DFT results

We ran r2SCANh on tetragonal AgCuIn2S4 (I-4, no. 82) and found that its net magnetic moment is 0.00 μB per atom.
We ran DFT (r2SCAN) on Sr2DyTaO6 (P21/c) (remark: 4f moments left out) and found that its net magnetic moment is 0.00 μB per atom.
When monoclinic HfGeS4 (C2/m, no. 12) is calculated with DFT (r2SCAN), the net magnetic moment is 0.00 μB per atom.
When monoclinic Pt2CrSe2 (P2/c, no. 13) is calculated with r2SCAN+rVV10, the net magnetic moment is 0.00 μB per atom.
We ran DFT (r2SCAN) on tetragonal SrCrO4 (I41/a, no. 88) and found that its net magnetic moment is 0.00 μB per atom.
We ran r2SCAN+rVV10 on monoclinic WSeS (Pm, no. 6) and found that its net magnetic moment is 0.00 μB per atom.
We ran DFT (r2SCAN) on tetragonal NaBaCdGaS4 (I-4, no. 82) and found that its net magnetic moment is 0.00 μB per atom.
We ran DFT (r2SCAN) on tetragonal VTcN (P4/nmm, no. 129) and found that its net magnetic moment is 0.00 μB per atom.
When monoclinic CaCo2O4 (P2/m, no. 10) is calculated with r2SCAN+rVV10, the net magnetic moment is 0.00 μB per atom.
When tetragonal Cs8Pt (I4/m, no. 87) is calculated with DFT (r2SCAN), the net magnetic moment is 0.00 μB per atom.
When antiperovskite Ni3InN is calculated with DFT (r2SCAN), the net magnetic moment is 0.00 μB per atom.
We ran DFT (r2SCAN) on LiBa4Ge2ON5 (P-1) and found that its net magnetic moment is 0.00 μB per atom.